[PBEsol+U] CaO4Pu(11-20) surface [R-3m, No. 166], 3.8 Å thick layer: conduction band minimum below the vacuum level = 4.0 eV